Computed values

Pt7AlSi2 (space group I4/mmm)
functional: r2SCAN meta-GGA
formation energy per atom: -0.8 eV per atom